| formula | space group | theory | G [GPa] | E-modulus [GPa] | Poisson's ratio (μ) | theoretical density [g/cm³] | bulk modulus of elasticity [GPa] | A^U | observed |
|---|---|---|---|---|---|---|---|---|---|
| NiSrSi | P2₁/c | r2SCAN | 29.7 | 74.9 | 0.26 | 4.52 | 50.7 | 0.57 | - |
| BiSn₂In | I4/mmm | r2SCAN+rVV10 | 11.4 | 31.9 | 0.40 | 7.95 | 52.3 | 23 | - |
| MgAg6Al | P-6m2 | r2SCAN | 24.2 | 67.1 | 0.39 | 8.54 | 99.6 | 0.89 | - |
| HfPd6Pt | P4/mmm | r2SCAN | 65.7 | 177 | 0.35 | 13.6 | 197 | 1.2 | - |
| CrLaF₇ | P2₁/c | r2SCAN+U | 23.7 | 59.5 | 0.25 | 3.97 | 37.7 | 3.1 | - |
| PtCrHf₂ | P4/mmm | r2SCAN | 66.7 | 176 | 0.32 | 14.5 | 163 | 0.11 | - |
| Rh₅NiSc₆ | Immm | r2SCAN | 48.6 | 131 | 0.35 | 7.11 | 144 | 0.25 | - |
| 4H-zinc selenide | - | r2SCAN | 29.9 | 77.7 | 0.30 | 5.27 | 65.0 | 0.19 | ZnSe (F-43m): shear modulus 29.1 GPa, density 5.26 g/cm³ (theoretical density); ZnSe (zinc blende, F-43m): Poisson's ratio 0.28; ZnSe (zincblende, F-43m): Young's modulus 67 GPa, bulk modulus 60 GPa |
| GaCa₃N₃ | P6₃/m | r2SCAN | 57.0 | 140 | 0.23 | 3.44 | 87.5 | 0.01 | - |
| CuYSeS | P3m1 | r2SCAN | 32.6 | 85.3 | 0.31 | 5.01 | 74.0 | 0.67 | - |
| InPt₅Te | P4/mmm | r2SCAN | 42.7 | 119 | 0.39 | 16.3 | 177 | 0.95 | - |
| PdF5 | C2/c | r2SCAN+rVV10 | 17.2 | 43.2 | 0.25 | 4.61 | 24.6 | 2.0 | - |